Calculated properties

r²SCAN run on Zr3Ir2PdZnAl2 (space group Amm2), 193Ir Mössbauer parameters finished: ΔE_Q(Ir) = 6.51 mm/s, Ir-site V_zz = 42.1 ×10²¹ V/m², quadrupole asymmetry parameter for iridium = 0.14